Relaxed structures from a DFT study of Sb on P's site at the In core of the 90° Shockley partial in InP (F-43m)

They can include metastable forms and reference structures, such as a clean host or a free molecule. Learned potentials proposed many of the starting structures, and made any amorphous part.

The defect in the dipole's cell (In288P287Sb, charge +2), relaxed in r2SCAN:
576
Lattice="20.4103 -20.5032 0.021 22.9027 20.5032 -0.0398 0 0 16.707" pbc="T T T"
P 11.428 -10.694 0.032
P 21.139 -7.26 0.006
P 28.303 -7.264 0.003
In 8.949 -6.403 0.016
In 23.548 -6.396 0.003
In 30.702 -6.428 0.026
P 30.78 -3.864 0.01
P 37.688 -3.928 -0.003
P 16.514 -3.844 0.011
P 23.698 -3.837 0.001
In 3.927 -2.992 0.019
In 18.956 -2.984 0.008
In 26.104 -2.959 -0.007
P 3.567 -0.437 0.026
P 19.357 -0.447 -0.008
P 36.879 2.933 -0.011
P 22.076 2.99 -0.006
P 15.019 3.114 0.007
In 17.401 3.911 0.01
In 24.494 3.865 -0.011
In 10.309 3.966 0.008
P 24.601 6.419 -0.004
P 31.885 6.35 0.039
P 17.447 6.451 0.013
In 34.311 7.229 -0.005
In 12.673 7.283 -0.004
In 19.841 7.287 0.001
In 27.021 7.26 -0.001
P 12.653 9.814 -0.005
P 19.842 9.836 0.006
P 27.052 9.823 -0.008
In 15.05 10.64 0.039
In 22.238 10.693 -0.008
In 29.472 10.669 0.003
P 29.437 13.238 -0.017
P 22.181 13.251 -0.017
In 17.392 14.029 -0.003
In 24.584 14.099 -0.024
P 8.857 -3.835 0.059
In 8.194 0.523 0.071
In 31.867 3.772 0.113
P 15.006 13.184 0.092
In 14.555 0.604 0.204
In 33.181 -3.087 0.288
P 33.929 -0.617 0.899
In 12.079 0.597 1.542
P 36.003 -0.63 1.735
In 12.68 -6.325 2.038
P 12.771 -3.74 1.95
P 30.049 -0.499 2.008
In 25.389 0.446 1.994
In 40.847 0.45 2.021
In 23.204 17.511 2.047
P 22.848 20.061 2.015
P 17.625 -17.505 2.08
In 20.032 -16.643 2.083
P 19.913 -14.092 2.085
P 27.08 -14.034 2.071
In 15.03 -13.269 2.095
In 22.314 -13.232 2.087
P 15.04 -10.689 2.094
P 22.286 -10.679 2.086
P 29.448 -10.659 2.086
In 31.86 -9.884 2.098
In 10.217 -9.783 2.114
In 17.466 -9.825 2.095
In 24.683 -9.815 2.087
P 31.843 -7.351 2.097
P 17.522 -7.257 2.102
P 24.722 -7.263 2.088
P 10.237 -7.192 2.101
In 19.949 -6.403 2.096
In 27.121 -6.418 2.087
P 27.229 -3.862 2.078
P 5.217 -3.817 2.101
P 20.111 -3.843 2.108
In 36.508 -3.142 2.099
In 22.535 -2.967 2.088
In 29.623 -3.038 2.095
In 15.298 -2.932 2.066
P 15.902 -0.437 2.121
P 22.945 -0.426 2.061
In 4.774 0.444 2.115
In 18.284 0.432 2.111
P 4.39 2.986 2.062
P 11.445 3.041 2.05
P 18.518 2.986 2.095
P 25.711 2.991 2.065
In 35.544 3.711 2.077
In 28.166 3.821 2.073
In 6.735 3.934 2.059
In 20.913 3.858 2.09
In 13.808 3.96 2.07
P 35.513 6.306 2.069
P 21.01 6.413 2.09
P 28.244 6.389 2.081
P 13.849 6.487 2.096
In 30.678 7.23 2.13
In 9.06 7.312 2.051
In 16.257 7.274 2.103
In 23.411 7.281 2.087
P 16.248 9.815 2.121
P 23.438 9.84 2.082
P 30.707 9.814 2.093
In 18.64 10.666 2.097
In 25.848 10.694 2.08
P 18.584 13.216 2.094
P 25.81 13.258 2.068
In 20.968 14.085 2.074
In 28.224 14.12 2.075
P 20.824 16.641 2.054
In 34.224 -6.534 2.226
In 7.641 -2.927 2.156
P 7.231 -0.378 2.222
P 33.035 2.879 2.25
P 34.161 -3.998 2.41
In 32.351 0.413 2.652
P 12.35 -0.439 3.891
P 39.558 -0.439 4.035
In 28.828 0.427 4.04
In 37.078 0.423 3.982
In 11.645 -2.905 4.098
P 3.521 -0.451 4.138
P 26.443 -0.439 4.135
In 1.117 0.439 4.129
P 14.938 2.977 4.134
P 36.852 2.964 4.144
P 7.882 3.114 4.139
In 39.286 3.84 4.122
In 10.267 3.962 4.134
P 10.26 6.496 4.129
P 24.423 16.645 4.133
In 19.622 17.525 4.126
P 21.222 -17.515 4.171
In 23.613 -16.648 4.174
P 16.278 -14.104 4.176
P 23.503 -14.098 4.174
In 18.696 -13.244 4.173
In 25.889 -13.227 4.175
P 11.426 -10.691 4.19
P 18.68 -10.686 4.176
P 25.851 -10.684 4.177
In 28.246 -9.854 4.176
In 13.837 -9.777 4.173
In 21.092 -9.827 4.176
P 21.143 -7.27 4.178
P 28.247 -7.319 4.179
P 13.867 -7.19 4.16
In 30.66 -6.586 4.191
In 16.317 -6.369 4.185
In 23.549 -6.402 4.176
In 9.03 -6.256 4.187
P 30.64 -4.066 4.169
P 37.692 -3.905 4.202
P 16.438 -3.802 4.198
P 23.695 -3.847 4.172
P 9.07 -3.642 4.186
In 3.919 -2.997 4.171
In 18.909 -2.966 4.185
In 26.098 -2.986 4.166
P 19.359 -0.433 4.239
In 14.741 0.409 4.213
In 21.795 0.439 4.181
P 29.358 2.945 4.184
P 22.093 2.988 4.171
In 17.329 3.84 4.173
In 24.512 3.856 4.158
P 31.881 6.346 4.241
P 17.415 6.395 4.188
P 24.619 6.418 4.167
In 34.311 7.224 4.159
In 12.659 7.303 4.18
In 19.811 7.253 4.177
In 27.038 7.276 4.166
P 12.642 9.837 4.181
P 19.829 9.807 4.179
P 27.08 9.846 4.162
In 15.053 10.621 4.216
In 22.224 10.675 4.171
In 29.502 10.722 4.171
P 22.17 13.232 4.161
P 29.508 13.308 4.152
In 17.391 14.044 4.188
In 24.569 14.088 4.152
In 8.357 0.597 4.349
In 31.851 3.767 4.332
P 15.024 13.157 4.267
In 32.925 -3.123 4.49
P 32.251 -0.636 5.129
In 10.838 0.595 5.638
P 30.173 -0.632 5.95
P 36.122 -0.503 6.131
In 40.794 0.435 6.128
P 5.187 -3.853 6.244
In 29.584 -3.125 6.243
In 7.597 -2.935 6.214
P 6.965 -0.442 6.246
P 4.376 2.991 6.245
P 11.442 3.037 6.179
In 6.739 3.913 6.236
In 13.832 3.868 6.227
In 28.131 3.851 6.246
P 13.839 6.419 6.245
P 35.563 6.393 6.246
In 9.061 7.301 6.221
In 25.844 10.674 6.25
P 25.797 13.236 6.237
In 20.964 14.088 6.245
In 28.209 14.093 6.23
P 20.812 16.646 6.217
In 23.192 17.516 6.208
P 22.82 20.067 6.158
P 17.594 -17.516 6.254
In 20.007 -16.654 6.256
P 19.9 -14.099 6.265
P 27.08 -14.049 6.271
In 15.072 -13.224 6.265
In 22.304 -13.24 6.262
P 15.056 -10.656 6.258
P 22.277 -10.686 6.268
P 29.448 -10.665 6.264
In 31.854 -9.866 6.292
In 10.22 -9.786 6.273
In 17.482 -9.815 6.262
In 24.675 -9.824 6.267
P 17.533 -7.255 6.258
P 24.708 -7.274 6.27
P 31.843 -7.33 6.303
P 10.236 -7.196 6.267
In 19.958 -6.403 6.265
In 27.11 -6.448 6.274
In 12.672 -6.31 6.268
P 27.192 -3.896 6.268
P 20.117 -3.847 6.258
P 12.742 -3.72 6.281
In 22.539 -2.974 6.261
In 36.501 -3.05 6.275
In 15.253 -2.923 6.307
P 22.945 -0.435 6.272
In 4.601 0.436 6.252
In 18.136 0.435 6.319
In 25.356 0.46 6.252
P 18.494 2.978 6.263
P 25.691 3.002 6.258
In 20.902 3.843 6.255
In 35.64 3.835 6.273
P 21.003 6.401 6.263
P 28.234 6.411 6.262
In 16.237 7.252 6.275
In 23.407 7.265 6.253
In 30.665 7.256 6.304
P 16.24 9.797 6.301
P 23.433 9.824 6.255
P 30.702 9.831 6.265
In 18.634 10.647 6.267
P 18.587 13.197 6.266
In 34.235 -6.526 6.37
P 15.673 -0.386 6.43
P 33.22 2.936 6.429
P 34.186 -3.985 6.487
In 33.844 0.461 6.821
P 10.55 -0.432 8.022
In 29.129 0.433 8.192
In 37.358 0.4 8.166
In 10.295 3.941 8.246
P 21.209 -17.516 8.346
In 23.597 -16.639 8.339
In 25.891 -13.199 8.348
P 13.894 -7.223 8.337
P 8.848 -3.834 8.288
P 16.509 -3.846 8.339
In 3.905 -3.007 8.318
In 26.104 -2.959 8.348
In 11.264 -2.902 8.262
P 3.463 -0.464 8.336
P 39.745 -0.455 8.272
P 26.641 -0.433 8.264
In 1.05 0.432 8.319
In 21.761 0.442 8.343
In 8.174 0.46 8.267
P 36.878 2.931 8.343
P 7.942 3.014 8.295
P 29.392 2.972 8.312
P 15.011 3.106 8.339
In 24.492 3.862 8.345
In 39.287 3.853 8.319
P 24.599 6.416 8.349
P 10.258 6.471 8.301
In 34.312 7.229 8.336
In 12.664 7.27 8.325
P 12.649 9.804 8.342
P 27.051 9.819 8.345
In 22.232 10.685 8.343
P 22.171 13.242 8.335
P 29.435 13.232 8.326
In 17.39 14.027 8.35
In 24.573 14.087 8.324
P 24.41 16.644 8.296
In 19.63 17.492 8.317
P 16.279 -14.092 8.358
P 23.506 -14.087 8.352
In 18.696 -13.235 8.356
P 11.428 -10.694 8.356
P 18.674 -10.675 8.357
P 25.875 -10.654 8.357
In 13.844 -9.8 8.352
In 21.087 -9.819 8.356
In 28.278 -9.82 8.357
P 21.139 -7.26 8.359
P 28.304 -7.268 8.362
In 8.946 -6.398 8.351
In 16.34 -6.402 8.353
In 23.547 -6.395 8.358
In 30.701 -6.429 8.38
P 30.78 -3.865 8.365
P 37.687 -3.93 8.351
P 23.698 -3.836 8.354
In 18.951 -2.986 8.353
P 19.349 -0.448 8.37
P 22.073 2.988 8.351
In 17.392 3.905 8.352
P 17.441 6.444 8.363
P 31.885 6.351 8.388
In 19.836 7.281 8.352
In 27.02 7.257 8.353
P 19.837 9.829 8.358
In 15.045 10.635 8.388
In 29.471 10.665 8.356
P 15.004 13.18 8.444
In 31.868 3.773 8.464
In 33.182 -3.088 8.643
In 14.586 0.595 8.556
P 33.932 -0.618 9.254
In 12.056 0.659 9.742
P 36.005 -0.632 10.092
P 12.795 -3.69 10.271
In 7.525 -2.966 10.316
In 25.389 0.444 10.348
P 11.454 3.079 10.325
P 17.621 -17.508 10.437
In 20.026 -16.643 10.439
P 19.909 -14.091 10.442
P 27.088 -14.065 10.427
In 15.027 -13.269 10.447
In 22.309 -13.23 10.438
P 15.037 -10.688 10.444
P 22.284 -10.678 10.441
P 29.451 -10.689 10.442
In 31.858 -9.894 10.445
In 10.226 -9.811 10.445
In 17.463 -9.825 10.448
In 24.682 -9.816 10.443
P 24.721 -7.264 10.443
P 10.249 -7.23 10.417
In 19.947 -6.405 10.449
In 27.12 -6.42 10.443
In 12.675 -6.29 10.395
P 5.138 -3.855 10.419
P 27.228 -3.864 10.433
In 22.531 -2.968 10.439
In 29.623 -3.04 10.449
In 15.322 -2.945 10.403
P 30.05 -0.5 10.36
P 7.076 -0.423 10.378
P 22.945 -0.428 10.419
In 40.84 0.447 10.388
In 4.625 0.456 10.387
P 4.383 3.002 10.409
P 18.504 2.986 10.446
P 25.709 2.989 10.419
In 35.543 3.713 10.43
In 28.165 3.817 10.426
In 6.751 3.901 10.351
In 20.904 3.854 10.443
In 13.822 3.981 10.395
P 35.51 6.309 10.417
P 21.002 6.408 10.443
P 28.242 6.383 10.434
P 13.847 6.501 10.437
In 9.073 7.276 10.396
In 23.404 7.273 10.439
P 23.428 9.831 10.435
P 30.706 9.805 10.444
In 18.639 10.666 10.449
In 25.838 10.679 10.431
P 18.582 13.216 10.448
P 25.794 13.241 10.418
In 20.967 14.084 10.428
In 28.21 14.084 10.415
P 20.827 16.64 10.407
In 23.21 17.509 10.394
P 22.84 20.058 10.39
P 31.842 -7.36 10.45
P 17.52 -7.258 10.455
P 20.107 -3.845 10.456
In 36.509 -3.145 10.455
P 15.869 -0.44 10.511
In 18.261 0.434 10.486
In 30.677 7.223 10.481
In 16.259 7.279 10.451
P 16.247 9.818 10.472
In 34.223 -6.538 10.579
P 33.035 2.879 10.603
P 34.162 -4.002 10.765
In 32.352 0.412 11.005
P 12.151 -0.286 12.276
In 37.078 0.424 12.34
P 39.56 -0.44 12.403
In 28.83 0.425 12.392
In 10.353 3.903 12.438
P 21.226 -17.517 12.525
In 23.61 -16.637 12.524
P 16.275 -14.105 12.529
P 23.501 -14.092 12.528
In 18.692 -13.244 12.528
In 25.891 -13.237 12.521
P 11.423 -10.696 12.543
P 18.676 -10.686 12.53
P 25.854 -10.693 12.529
In 28.251 -9.867 12.527
In 13.832 -9.778 12.523
In 21.088 -9.827 12.53
P 21.141 -7.271 12.531
P 28.248 -7.33 12.532
P 13.867 -7.186 12.504
In 30.66 -6.591 12.544
In 9.029 -6.445 12.536
In 16.321 -6.369 12.54
In 23.546 -6.402 12.529
P 30.639 -4.07 12.522
P 23.691 -3.847 12.525
Sb 9.096 -3.626 12.525
In 3.922 -2.994 12.525
In 18.915 -2.969 12.539
In 26.095 -2.986 12.519
In 11.83 -2.818 12.465
P 3.548 -0.441 12.512
P 26.445 -0.441 12.486
In 1.125 0.436 12.499
In 21.791 0.436 12.535
In 7.769 0.638 12.509
P 29.358 2.943 12.537
P 14.922 3.014 12.487
P 22.085 2.985 12.525
P 36.85 2.966 12.499
P 7.925 3.121 12.495
In 17.331 3.849 12.527
In 24.505 3.849 12.511
In 39.285 3.839 12.478
P 10.26 6.441 12.489
P 17.412 6.403 12.54
P 24.609 6.409 12.52
In 34.311 7.22 12.513
In 12.653 7.296 12.525
In 19.812 7.256 12.53
In 27.028 7.259 12.519
P 12.636 9.829 12.533
P 19.829 9.81 12.533
P 27.061 9.825 12.516
In 22.224 10.676 12.524
In 29.482 10.681 12.525
P 22.172 13.234 12.515
P 29.476 13.258 12.504
In 17.39 14.042 12.542
In 24.572 14.088 12.506
P 24.428 16.647 12.487
In 19.629 17.524 12.483
P 37.697 -3.906 12.556
P 16.445 -3.803 12.551
P 19.355 -0.435 12.599
In 14.664 0.46 12.55
P 31.88 6.343 12.595
In 15.049 10.616 12.568
P 15.022 13.153 12.62
In 31.851 3.765 12.685
In 32.924 -3.125 12.844
P 32.251 -0.638 13.481
P 30.173 -0.633 14.304
P 36.118 -0.505 14.485
In 40.811 0.435 14.491
In 11.432 0.643 14.484
P 22.847 20.071 14.535
P 17.601 -17.516 14.608
In 20.014 -16.655 14.612
P 19.9 -14.1 14.619
P 27.089 -14.053 14.619
In 15.07 -13.225 14.618
In 22.302 -13.24 14.62
P 15.053 -10.657 14.607
P 22.276 -10.686 14.621
P 29.454 -10.679 14.616
In 31.856 -9.869 14.648
In 10.228 -9.818 14.648
In 17.479 -9.816 14.617
In 24.673 -9.824 14.614
P 17.534 -7.256 14.613
P 24.707 -7.274 14.62
In 19.958 -6.404 14.619
In 27.109 -6.448 14.622
In 12.68 -6.323 14.614
P 27.191 -3.897 14.619
P 5.152 -3.849 14.63
P 20.115 -3.849 14.615
In 29.582 -3.126 14.594
In 36.501 -3.051 14.627
In 22.538 -2.976 14.616
P 22.952 -0.438 14.62
In 4.64 0.46 14.623
In 25.36 0.458 14.603
P 4.391 3.006 14.594
P 18.487 2.983 14.618
P 25.69 3 14.61
P 11.462 3.136 14.596
In 20.898 3.844 14.609
In 28.131 3.848 14.599
In 35.638 3.837 14.629
In 6.753 3.916 14.629
In 13.894 3.929 14.609
P 21.001 6.403 14.617
P 28.231 6.406 14.616
P 35.558 6.396 14.604
P 13.845 6.461 14.606
In 9.075 7.285 14.582
In 16.252 7.27 14.633
In 23.406 7.266 14.608
P 23.432 9.826 14.61
P 30.701 9.822 14.622
In 18.641 10.655 14.622
In 25.843 10.676 14.605
P 18.592 13.204 14.62
P 25.8 13.24 14.592
In 20.97 14.094 14.6
In 28.217 14.086 14.592
P 20.827 16.652 14.574
In 23.211 17.52 14.573
P 31.843 -7.334 14.656
P 10.249 -7.236 14.652
In 34.235 -6.528 14.724
P 12.802 -3.721 14.653
In 7.537 -2.95 14.738
In 15.3 -2.914 14.679
P 7.09 -0.402 14.67
In 18.114 0.442 14.664
In 30.663 7.249 14.661
P 16.245 9.811 14.656
P 34.186 -3.986 14.84
P 15.632 -0.361 14.757
P 33.219 2.936 14.784
In 33.841 0.461 15.174
P 10.537 -0.496 16.527
In 29.129 0.432 16.546
In 37.356 0.402 16.516
In 11.296 -2.988 16.637
P 39.743 -0.455 16.622
P 26.642 -0.433 16.617
P 21.224 -17.518 16.698
In 23.61 -16.642 16.71
P 16.279 -14.091 16.71
P 23.511 -14.09 16.704
In 18.696 -13.235 16.71
In 25.89 -13.192 16.699
P 18.675 -10.675 16.71
P 25.874 -10.648 16.701
In 13.847 -9.81 16.706
In 21.087 -9.819 16.71
In 28.278 -9.814 16.702
P 13.9 -7.235 16.684
In 16.342 -6.401 16.707
In 1.119 0.434 16.681
In 21.767 0.444 16.686
P 29.392 2.972 16.666
P 7.95 3.057 16.696
In 39.289 3.854 16.671
P 10.265 6.489 16.677
P 24.429 16.658 16.669
In 19.632 17.493 16.67
